First-principles data

Formula, System, Theory, Remark, Number of delocalised electrons contributed per dopant
heavily niobium-doped β-Ga2O3 (C2/m) with dopants occupying 4.17% of the gallium sites (1.6×10²¹ atoms/cm³), "r2SCAN cell dimensions of the dopant-free crystal, periodic neutral dopants on 6-coordinate sites with O ligands, local point group m, spin-orbit effects excluded", HSE06 on r2SCAN geometries, "not checked against measurements; one dopant per cell can't show mixed charge states; dopant states pin the Fermi level, so the carrier count is an estimate", 0.04